DFT results

1. Cs2Rb2IBr3 [Cm]: HSE06 (remark: doubtful: it includes the strain energy of another functional's geometry) ΔE_mix vs. P6̄m2 CsRbBr₂ and P6̄m2 CsRbI₂ 6.006 meV/atom